Calculated properties

trigonal BaVPO6 in P312, on the lattice of BaVAsO6 / r2SCAN+D3(BJ) (remark: without LO-TO splitting) / highest optical phonon frequency at Γ 762 1/cm
monoclinic Li4AgAu3O4 in C2/m / hybrid DFT (HSE06) / lowest zone-centre optic mode frequency (negative when imaginary) 36.22 1/cm
Ga2Al4AsSb5 in P3m1 / PET-OMat-S (machine-learned potential) / V/N 29.0 Å^3/atom
YZrPt4Al2 in P-6m2 / DFT (LDA) / DOS within ~0.2 eV of EF 0.565 states/eV per atom
monoclinic Tl2TeSeO6F2 in Pm / TASK / me* 0.58 m_0
Na2HgO2 in I4/mmm, -1.5% uniaxial strain along [100], other dimensions held / DFT (PBEsol) / strain energy 1.055 meV per atom / uniaxial stress (tension positive) -1.203 GPa
rhombohedral BaPdLiGa in R3m, on the lattice of BaPdCuGa / MS1 / DOS within ~0.2 eV of EF 0.706 states/eV per atom / mean magnitude of the group velocity on the Fermi surface 3.534 10⁵ m/s
orthorhombic ZnGa3Al4 in Imm2 / DFT (PBEsol) / V/N 16.9 Å^3/atom
rhombohedral BaRhAg2 in R-3m / BEEF-vdW / V/N 26.5 Å^3/atom
monoclinic SrGa2O4 in P2_1/m / DFT (r2SCAN) / arithmetic mean of the Voigt and Reuss shear moduli 69.10 GPa / Hill-averaged Young's modulus 178.2 GPa / VRH Poisson's ratio 0.290 / vL (polycrystal) 6.401 km s⁻¹ / polycrystalline transverse sound velocity 3.482 km s⁻¹
orthorhombic BaSn2F6 in Immm / hybrid DFT (HSE06) / theoretical minimum direct band gap 4.908 eV
rock-salt YP / DFT (PBEsol) / arithmetic mean of the Voigt and Reuss shear moduli 62.84 GPa / Hill-averaged Young's modulus 153.5 GPa / C11 221.0 GPa / C12 27.19 GPa / C44 46.69 GPa / maximum zone-centre phonon frequency ω_max of the modelled cell 288.8 1/cm